formula; space group; case; theory; remark; result
ZrSe₂S; P2₁/m; at 300 kelvin; r²SCAN+rVV10; -; "phonon frequency at 50% of cumulative κ_lat (grain size 100 nm) 66 cm-1; phonon frequency at 90% of cumulative κ_lat (grain size 100 nm) 165 cm-1"
AlGaO₃; Pna2₁; -; r2SCAN; signs depend on the cell's orientation; "linear electro-optic coefficient r23 -0.88 pm/V; linear electro-optic coefficient r33 -0.33 pm/V; linear electro-optic coefficient r42 -0.20 pm/V; linear electro-optic coefficient r13 -0.11 pm/V; linear electro-optic coefficient r51 0.08 pm/V"